DFT results

Calculations on Sr₂Cu₂O₅ (space group #55) with r²SCAN yield a D_calc of 5.75 g/cm^3, an energy relative to competing phases of 55 meV atom⁻¹, an E_coh of 4.61 eV atom⁻¹ and a DOS at E_F of 0.24 per eV per atom.
Calculations on AlSn₃Sb₃ (space group #156) with r2SCAN+rVV10 yield an average volume per atom of 29.1 Å3/atom.
Calculations on Zr₄MnSi(211) (space group #124) with r²SCAN yield an E_vac − E_F of 3.90 eV.
Calculations on Ti₄Ni₃Sn₄(100) (space group #215) (NM calculation) with r²SCAN yield an E_vac − E_F of 4.08 eV.
With the RPA on the bulk modulus (on r2SCAN's orbitals), we obtain for ordered CdSe₀.₂S₀.₈ (space group #160) a random phase approximation (RPA) bulk modulus B of 62 GPa.
With r²SCAN, we obtain for Ca2Zr2N2S3 (space group C2/m) a computed smallest direct gap of 2.74 eV.
With r²SCAN, we obtain for CaCl₂F₁₂ (space group #147) a D_calc of 2.52 g/cm^3, an energy relative to competing phases of 81 meV atom⁻¹ and an E_coh of 2.31 eV atom⁻¹.
Calculations on Na₂Mg(SO₃)₂·2H₂O (space group #2) with HSE06 yield a computed smallest direct gap of 6.66 eV.
Experimentally, In2Te3 (α, F-43m) has a band gap of 1.1 eV (298 K). With G₀W₀@r2SCAN, we obtain for In₂Te₃ (diindium tritelluride) (space group #9) (gap: G0W0, wavelength: 589, thickness: 500) a computed G₀W₀ quasiparticle gap to which the spectrum is aligned of 1.50 eV.
Calculations on Pd3C2 (space group C2/m) with r²SCAN yield an average volume per atom of 12.8 Å3/atom.
Calculations on LaMnCoSi₂ (space group #129) with r²SCAN yield a formation enthalpy of -0.65 eV atom⁻¹.
With PBEsol+DMFT at 600 K, paramagnetic, we obtain for La₃Cr₂N₆ (space group #139) (double counting: following, bands: pbesol, kelvin: 600) a computed paramagnetic-phase band gap from dynamical mean-field theory of 0.0 eV, a mass enhancement m*/m from DFT+DMFT of 1.50, a γ_DMFT per f.u. of 23.9 mJ/(mol K²), a largest long-lived local moment along one axis in paramagnetic DMFT of 0.64 Bohr magnetons and a highest DMFT-calculated instantaneous local moment along the quantization axis of 1.94 Bohr magnetons.
Calculations on BaNi₂HfO₆ (space group #1) with r2SCAN+U yield an average volume per atom of 12.2 Å3/atom.
Calculations on RhZrSbSe₅ (space group #2) with r2SCAN+rVV10 yield an average volume per atom of 25.5 Å3/atom.
With r2SCAN+rVV10, we obtain for WMo₂O₇ (space group #19) a D_calc of 7.19 g/cm^3, an energy relative to competing phases of 24 meV atom⁻¹, an E_coh of 6.24 eV atom⁻¹ and a DOS at E_F of 0.16 per eV per atom.
With r2SCAN+U, we obtain for Cu₄VO₄ (space group #12) a formation enthalpy of -1.14 eV atom⁻¹.